Calculated properties

We ran transition-state theory on r2SCAN+rVV10 on the reaction MoO2Cl2 → MoO2Cl* + Cl* at a full inhibitor layer of (dimethylamino)trimethylsilane (bound by SiMe3(NMe2) → SiC5H14N* + ½ H2; 2.0 per nm²), less one molecule per cell, on pristine tetragonal W<sub>2</sub>N(001) adopting the β-Mo<sub>2</sub>N structure (surface cell area 1.46 nm², p = 10 Pa) (remark: not checked against measurements; its electronic state is in doubt; the slab has a lower form; with estimated vibrations) and found that its log10 of the forward prefactor in s⁻¹ at 400 °C, with the adsorbed state as the initial state is 13.2 and its common logarithm of the forward reaction rate coefficient (per second, from the adsorbed state) at 400 °C is 5.9.

We ran transition-state theory on r2SCAN+rVV10 on the reaction [C5H13O2Si]* + MoCl5 → Cl* + [C5H13O2Si]MoCl4* at a full inhibitor layer of trimethoxy(propyl)silane (bound by Si(nPr)(OMe)3 + H* → SiC5H13O2* + CH4O; 2.5 per nm²) on amorphous HfO2 with 6.7 OH per nm² (1.19 nm² cell, gas at 10 Pa) (remark: not checked against measurements; an unconfirmed saddle; one patch of a glass that a learned potential made; with estimated vibrations) and found that its log10 of the forward prefactor in s⁻¹ at 400 °C, with the adsorbed state as the initial state is 10.7 and its common logarithm of the forward reaction rate coefficient (per second, from the adsorbed state) at 400 °C is 2.9.

When the reaction Ru(tmm)(CO)3 → Ru(tmm)(CO)2* + CO* (Ru(tmm)(CO)3 = tricarbonyl(trimethylenemethane)ruthenium) at a full inhibitor layer of 1,2,4-triazole (bound by triazole → C2H2N3* + ½ H2; 5.4 per nm²), less one molecule per cell, on clean Cu(111) (surface cell area 1.48 nm², p = 10 Pa) is calculated with transition-state theory on r2SCAN+rVV10 (remark: not checked against measurements; a spectator ligand has slipped on or left its metal; from a constrained structure, not a true saddle; the inhibitors move aside, over an unknown barrier; with estimated vibrations), the log10 of the forward prefactor in s⁻¹ at 250 °C, with the adsorbed state as the initial state is 12.6 and the common logarithm of the forward reaction rate coefficient (per second, from the adsorbed state) at 250 °C is -2.4.

We ran transition-state theory on r2SCAN+rVV10 on the reaction [C6H12BO2]* + HfCl4 → Cl* + [C6H12BO2]HfCl3* at a full inhibitor layer of pinacolborane (bound by HBpin → BC6H12O2* + ½ H2; 2.7 per nm²) on clean W(110) (surface cell area 1.48 nm², p = 10 Pa) (remark: not checked against measurements; from a constrained structure, not a true saddle; the top may be a constrained point on the way into the layer; with estimated vibrations) and found that its log10 of the forward prefactor in s⁻¹ at 250 °C, with the adsorbed state as the initial state is 11.6 and its common logarithm of the forward reaction rate coefficient (per second, from the adsorbed state) at 250 °C is -7.5.

We ran transition-state theory on r2SCAN+rVV10 on the reaction MoF6 → MoF5* + F* at a full inhibitor layer of butylphosphonic acid (bound by BuPO3H2 → PC4H10O3* + ½ H2; 5.9 per nm²) on bare Mo(110) (1.54 nm² cell, gas at 10 Pa) (remark: not checked against measurements; a structure isn't fully relaxed; each molecule is taken to wait as the bound ion; from a constrained structure, not a true saddle; its electronic state is in doubt; the adsorbed precursor is ionized, so this holds only at about one per cell; the inhibitors move aside, over an unknown barrier; with estimated vibrations) and found that its log10 of the forward prefactor in s⁻¹ at 400 °C, with the adsorbed state as the initial state is 12.3 and its common logarithm of the forward reaction rate coefficient (per second, from the adsorbed state) at 400 °C is -28.9.

When the reaction Mo(CO)6 → Mo(CO)5* + CO* at a full inhibitor layer of isopropanol (bound by iPrOH → C3H7O* + ½ H2; 5.0 per nm²) on bare TiN(100) surface (surface cell area 1.78 nm², p = 10 Pa) is calculated with transition-state theory on r2SCAN+rVV10 (remark: not checked against measurements; from a constrained structure, not a true saddle; its electronic state is in doubt; the inhibitors move aside, over an unknown barrier; with estimated vibrations), the log10 of the forward prefactor in s⁻¹ at 250 °C, with the adsorbed state as the initial state is 10.6.

We ran transition-state theory on r2SCAN+rVV10 on the reaction Ru(cymene)(chd·H)* + H2 → Ru(chd·H)(H2)* + cymene on β-Si3N4(0001) with 6.0 OH and 6.0 NH per nm², carrying the product of O-H* + Ru(cymene)(chd) → O-Ru(cymene)(chd·H)* (surface cell area 1.50 nm², p = 10 Pa) (remark: not checked against measurements; a lower path may exist; from a constrained structure, not a true saddle; the slab has a lower form; with estimated vibrations) and found that its log10 of the forward prefactor in s⁻¹ at 250 °C, with the adsorbed state as the initial state is 13.2 and its common logarithm of the forward reaction rate coefficient (per second, from the adsorbed state) at 250 °C is -1.3.

When the reaction MoCl5 → MoCl4* + Cl* at a full inhibitor layer of aniline (bound by aniline → C6H6N* + ½ H2; 3.3 per nm²) on bare Ru(10-10) (0.92 nm² cell, gas at 10 Pa) is calculated with transition-state theory on r2SCAN+rVV10 (remark: not checked against measurements; each molecule is taken to wait as the bound ion; its electronic state is in doubt; r2SCAN+rVV10's magnetism here may be an artefact; the adsorbed precursor is ionized, so this holds only at about one per cell; the inhibitors move aside, over an unknown barrier; with estimated vibrations), the log10 of the forward prefactor in s⁻¹ at 400 °C, with the adsorbed state as the initial state is 10.9 and the common logarithm of the forward reaction rate coefficient (per second, from the adsorbed state) at 400 °C is 4.1.

We ran transition-state theory on r2SCAN+rVV10 on the reaction Si-H* + MoOCl4 → Si-Cl* + MoHOCl3 on Si(100)-(2×1), with one NH2 and one H on each dimer, and every NH2 on the same side of the row (1.18 nm² cell, gas at 10 Pa) (remark: this method missed its lab check on sticking probabilities; an electron probably moves on adsorption; with estimated vibrations) and found that its log10 of the forward prefactor in s⁻¹ at 250 °C, with the adsorbed state as the initial state is 13.2 and its common logarithm of the forward reaction rate coefficient (per second, from the adsorbed state) at 250 °C is 4.3.

We ran transition-state theory on r2SCAN+rVV10 on the reaction SiHCl3 → SiHCl2* + Cl* (with one of the surface's OH pulled off it and onto the Si, so that the unit has no bond to the surface) on amorphous Al2O3 with 7.2 OH per nm² (1.11 nm² cell, gas at 10 Pa) (remark: this method missed its lab check on sticking probabilities; a higher saddle may lie on the way; includes a surface proton's move; one patch of a glass that a learned potential made; other bonds change too; the slab has a lower form; with estimated vibrations) and found that its log10 of the forward prefactor in s⁻¹ at 250 °C, with the adsorbed state as the initial state is 12.9.

We ran transition-state theory on r2SCAN+rVV10 on the reaction Hf(NMe2)4 → Hf(NMe2)3* + NMe2* (Hf(NMe2)4 = tetrakis(dimethylamido)hafnium) at a full inhibitor layer of butanal (bound by butanal → C4H7O* + ½ H2; 6.1 per nm²) on clean Co(0001) (surface cell area 1.47 nm², p = 10 Pa) (remark: not checked against measurements; a structure isn't fully relaxed; from a constrained structure, not a true saddle; with estimated vibrations) and found that its log10 of the forward prefactor in s⁻¹ at 250 °C, with the adsorbed state as the initial state is 9.9 and its common logarithm of the forward reaction rate coefficient (per second, from the adsorbed state) at 250 °C is -46.3.

When the reaction [C2H3O2]* + Ta(NMe2)5 → NMe2* + [C2H3O2]Ta(NMe2)4* (Ta(NMe2)5 = pentakis(dimethylamido)tantalum) at a full inhibitor layer of acetic acid (bound by AcOH → C2H3O2* + ½ H2; 5.2 per nm²), less one molecule per cell, on distorted cubic TaN(100), bare (surface cell area 1.54 nm², p = 10 Pa) is calculated with transition-state theory on r2SCAN+rVV10 (remark: not checked against measurements; from a constrained structure, not a true saddle; the ideal slab's distortion is peculiar to this cell; with estimated vibrations), the log10 of the forward prefactor in s⁻¹ at 250 °C, with the adsorbed state as the initial state is 10.2 and the common logarithm of the forward reaction rate coefficient (per second, from the adsorbed state) at 250 °C is -18.6.

When the reaction [C6H5N]H* + MoO2Cl2 → [C6H5N]MoOCl2(OH)* at a full inhibitor layer of aniline (bound by aniline + OH* → C6H6N* + H2O; 3.6 per nm²) on wurtzite CoO(0001) with 5.7 bridging OH per nm² (a model of cobalt's native oxide) (1.40 nm² cell, gas at 10 Pa) is calculated with transition-state theory on r2SCAN+rVV10 (remark: not checked against measurements; an unconfirmed saddle; its electronic state is in doubt; with estimated vibrations), the log10 of the forward prefactor in s⁻¹ at 400 °C, with the adsorbed state as the initial state is 13.7 and the common logarithm of the forward reaction rate coefficient (per second, from the adsorbed state) at 400 °C is -1.4.

When the reaction [C2H3O2]* + MoCl5 → Cl* + [C2H3O2]MoCl4* at a full inhibitor layer of acetic acid (bound by AcOH + OH* → C2H3O2* + H2O; 4.1 per nm²) on amorphous MoO<sub>3</sub> surface bearing 4.1 OH groups per square nanometer, a model of the native oxide on Mo metal (surface cell area 1.46 nm², p = 10 Pa) is calculated with transition-state theory on r2SCAN+rVV10 (remark: not checked against measurements; a structure isn't fully relaxed; from a constrained structure, not a true saddle; one patch of a glass that a learned potential made; the reference layer relaxed to a lower form; with estimated vibrations), the log10 of the forward prefactor in s⁻¹ at 400 °C, with the adsorbed state as the initial state is 13.2 and the common logarithm of the forward reaction rate coefficient (per second, from the adsorbed state) at 400 °C is 4.5.

We ran transition-state theory on r2SCAN+rVV10 on the reaction MoOCl3* + H2 → MoHCl3(OH)* on Cu<sub>2</sub>O(100) surface with 5.6 bridging OH per nm² (a model of copper's native oxide), on which O-H* + MoOCl<sub>4</sub> has given O-MoOCl<sub>3</sub>* + HCl, carrying that product (surface cell area 1.43 nm², p = 10 Pa) (remark: not checked against measurements; the precursor's own reaction is doubtful; with estimated vibrations) and found that its log10 of the forward prefactor in s⁻¹ at 250 °C, with the adsorbed state as the initial state is 9.7 and its common logarithm of the forward reaction rate coefficient (per second, from the adsorbed state) at 250 °C is -5.0.

When the reaction Hf(NMe2)4 → Hf(NMe2)3* + NMe2* (Hf(NMe2)4 = tetrakis(dimethylamido)hafnium) at a full inhibitor layer of (dimethylamino)trimethylsilane (bound by SiMe3(NMe2) + H* → SiC3H9* + C2H7N; 2.8 per nm²), less one molecule per cell, on hydroxylated wurtzite ZnO(0001), with 5.6 bridging OH per nm² (1.44 nm² cell, gas at 10 Pa) is calculated with transition-state theory on r2SCAN+rVV10 (remark: not checked against measurements; a lower path may exist; a surface atom is drawn up, over an unknown barrier; from a constrained structure, not a true saddle; the polar slab has an unscreened field; the top may be a constrained point on the way into the layer; with estimated vibrations), the log10 of the forward prefactor in s⁻¹ at 250 °C, with the adsorbed state as the initial state is 13.1 and the common logarithm of the forward reaction rate coefficient (per second, from the adsorbed state) at 250 °C is -3.1.

We ran transition-state theory on r2SCAN+rVV10 on the reaction RuCp2 → Ru(C5H5)* + C5H5* (RuCp2 = bis(cyclopentadienyl)ruthenium) on clean Ir(111) (surface cell area 1.02 nm², p = 10 Pa) (remark: this method missed its lab check on sticking probabilities; crowded by its periodic images; from a constrained structure, not a true saddle; the adsorbed molecule has a nearly broken bond; with estimated vibrations) and found that its log10 of the forward prefactor in s⁻¹ at 250 °C, with the adsorbed state as the initial state is 13.2 and its common logarithm of the forward reaction rate coefficient (per second, from the adsorbed state) at 250 °C is -2.4.

We ran transition-state theory on r2SCAN+rVV10 on the reaction Si-H* + Ru(tmm)(CO)3 → Si-Ru(CO)3(tmm·H)* (Ru(tmm)(CO)3 = tricarbonyl(trimethylenemethane)ruthenium) on (0001) face of 4H-SiC with a single hydrogen atom on every outermost silicon (surface cell area 0.98 nm², p = 10 Pa) (remark: this method missed its lab check on sticking probabilities; on the hexagonally stacked one of this polytype's two terraces; with estimated vibrations) and found that its log10 of the forward prefactor in s⁻¹ at 250 °C, with the adsorbed state as the initial state is 12.5 and its common logarithm of the forward reaction rate coefficient (per second, from the adsorbed state) at 250 °C is -7.7.

When the reaction N-H* + Hf(MeCp)2Me(OMe) → N-Hf(MeCp)2Me* + MeOH (Hf(MeCp)2Me(OMe) = methoxo(methyl)bis(methylcyclopentadienyl)hafnium) on a-Si<sub>2</sub>N<sub>2</sub>O (NH<sub>2</sub>: 1.7 nm⁻², OH: 3.4 nm⁻², NH: 3.4 nm⁻²) (surface cell area 1.18 nm², p = 10 Pa) is calculated with transition-state theory on r2SCAN+rVV10 (remark: this method missed its lab check on sticking probabilities; its edge-sharing tetrahedra may be unusually reactive; one patch of a glass that a learned potential made; the slab has a lower form; with estimated vibrations), the log10 of the forward prefactor in s⁻¹ at 250 °C, with the adsorbed state as the initial state is 11.1 and the common logarithm of the forward reaction rate coefficient (per second, from the adsorbed state) at 250 °C is -0.6.

When the reaction MoO2(acac)2 → MoO2(acac)* + acac* (MoO2(acac)2 = bis(acetylacetonato)dioxomolybdenum) on hydroxylated monoclinic ZrO2(-111), with 4.5 bridging OH per nm² (1.33 nm² cell, gas at 10 Pa) is calculated with transition-state theory on r2SCAN+rVV10 (remark: this method missed its lab check on sticking probabilities; a lower path may exist; includes a rearrangement of the surface; the saddle may be that of another motion; with estimated vibrations), the log10 of the forward prefactor in s⁻¹ at 250 °C, with the adsorbed state as the initial state is 14.4 and the common logarithm of the forward reaction rate coefficient (per second, from the adsorbed state) at 250 °C is 4.5.

We ran transition-state theory on r2SCAN+rVV10 on the reaction O-H* + HfCl4 → O-HfCl3* + HCl on dried amorphous SiO2, with strained, exposed Si and 1.4 free OH per nm² (1.45 nm² cell, gas at 10 Pa) (remark: this method missed its lab check on sticking probabilities; a lower path may exist; one patch of a glass that a learned potential made; the slab has a lower form; with estimated vibrations) and found that its log10 of the forward prefactor in s⁻¹ at 250 °C, with the adsorbed state as the initial state is 12.9 and its common logarithm of the forward reaction rate coefficient (per second, from the adsorbed state) at 250 °C is 4.8.

We ran transition-state theory on r2SCAN+rVV10 on the reaction MoO2Cl2 → MoO2Cl2* (between the inhibitors) at a full inhibitor layer of butanethiol (bound by BuSH → C4H9S* + ½ H2; 6.5 per nm²), less one molecule per cell, on bare NiAl(110) surface (surface cell area 0.92 nm², p = 10 Pa) (remark: not checked against measurements; from a constrained structure, not a true saddle; the adsorbed precursor is ionized, so this holds only at about one per cell; the reference layer relaxed to a lower form; the top may be a constrained point on the way into the layer; with estimated vibrations) and found that its log10 of the forward prefactor in s⁻¹ at 400 °C, with the adsorbed state as the initial state is 12.2 and its common logarithm of the forward reaction rate coefficient (per second, from the adsorbed state) at 400 °C is 5.6.